Calculated properties

Calculations on the reaction MoO2Cl* → MoO2* + Cl* (further dissociation; following MoO2Cl2 → MoO2Cl* + Cl*; the grafted Mo is bonded to one Si of the surface) on bare Si(100), with buckled dimers (p(2×2)) (1.18 nm² simulation cell) with rev-vdW-DF2//r2SCAN+rVV10 (remark: not checked against measurements; a lower path may exist; a spin crossing wasn't calculated; its electronic state is in doubt; other bonds change too; the products lie above the transition state; the saddle covers only part of the step) yield an activation barrier (from the start of the path) of 1.08 eV.

Calculations on a pair made of zinc substituting for gallium and zinc substituting for gallium in GaN (charge -1, spin 1/2, about Cs symmetry, nucleus: N with 3 Ga at 1.92 to 1.93 Å and 1 Zn at 2.02 Å, 3.21 Å from the atom with the most spin, mean of 2 alike) with HSE yield an isotropic ¹⁴N hyperfine coupling a of 8.97 MHz, an axial ¹⁴N hyperfine coupling b (A∥ = a + 2b) of 5.24 MHz, a net spin on the atom (in its Voronoi cell) of 0.100 electrons, a net s spin on the atom (in its PAW sphere) of 0.004 electrons and a net p spin on the atom (in its PAW sphere) of 0.072 electrons.

With HSE06 on r2SCAN geometries, we obtain for an O atom (bonded to 3 In; 2.93 Å from the defect) at interstitial H (charge +1; as a hydroxyl; nearest metals Zn at 2.5 Å, In at 2.6 Å, In at 2.6 Å, In at 2.7 Å and In at 3.1 Å) in a-InZnO (In:Zn = 1:1) (remark: such values missed their lab check; a learned potential made the glass; includes a lasting rearrangement of the glass) a quadrupole coupling C_Q of ¹⁷O of 5.88 MHz.

With r²SCAN, we obtain for an O atom (bonded to 2 In, 1 Ga and 1 Zn; 3.18 Å from the defect) at interstitial H (charge -1; as H on metal; nearest metals In at 1.9 Å, In at 1.9 Å, Ga at 3.2 Å, Ga at 3.3 Å and Ga at 3.3 Å) in amorphous phase of In-Ga-Zn-O with 3:1:1 cation stoichiometry (remark: such values missed their lab check; a learned potential made the glass; usually not the lowest form at this charge) a quadrupole coupling C_Q of ¹⁷O of 2.61 MHz and a field-gradient asymmetry η of 0.60.